Computed values

At the Stillinger-Weber (force field) level, Cd$_2$Zn$_2$SSe$_3$ [P3m1] (remark: without LO-TO splitting) shows a highest phonon wavenumber at q = 0 (without LO–TO splitting) of 421 1/cm.
According to PBEsol, Ca$_3$As$_2$ [P6$_3$/mmc] (remark: without LO-TO splitting) has a highest phonon wavenumber at q = 0 (without LO–TO splitting) of 280 1/cm.
According to PET-OMAD-S (machine-learned potential), YSc$_2$Ga$_2$N$_5$ [R3m] (remark: without LO-TO splitting) has a highest phonon wavenumber at q = 0 (without LO–TO splitting) of 666 1/cm.
At the PET-OMAD-S (machine-learned potential) level, Pd3Au2Sn3 [R-3m] (remark: without LO-TO splitting) shows a highest phonon wavenumber at q = 0 (without LO–TO splitting) of 197 1/cm.
According to MACE-MPA-0 (machine-learned potential), Mg$_3$NbAu$_4$ [P4/mmm] (remark: without LO-TO splitting) has a highest phonon wavenumber at q = 0 (without LO–TO splitting) of 252 1/cm.
According to EAM (force field), Fe$_4$Pt$_2$Au$_3$ [Imm2] (remark: without LO-TO splitting) has a highest phonon wavenumber at q = 0 (without LO–TO splitting) of 252 1/cm.
According to rVV10, C$_5$Cl$_3$BrOS [P2$_1$/c] (remark: without LO-TO splitting) has a highest phonon wavenumber at q = 0 (without LO–TO splitting) of 1664 1/cm.
At the PBEsol level, NpS [Fm$\bar{3}$m] (remark: without LO-TO splitting) shows a highest phonon wavenumber at q = 0 (without LO–TO splitting) of 307 1/cm.